Computed values

HSE06 predicts that a Ge_Zr center in monoclinic zirconium dioxide (charge-neutral) has a d(Ge–O) to the closest O atom of 1.87 Å, a radial force constant of the shortest Ge–O pair of 7.7 eV/Å², a d(Ge–O) for the 2nd closest O atom of 1.88 Å, a radial Ge–O force constant kr (2nd closest neighbouring O atom) of 6.4 eV/Å², a 3rd shortest Ge–O interatomic distance of 1.93 Å and a Ge–O bond-stretching force constant k (3rd closest O atom) of 5.0 eV/Å².